DFT results

Within optB88-vdW, Hf₂Ni₄ZnAl [P3̄m1] is found to have a volume of 14.4 A^3/atom.